According to HSE06, Cs2MgF4 (I4/mmm) has a theoretical band gap of 8.2 eV.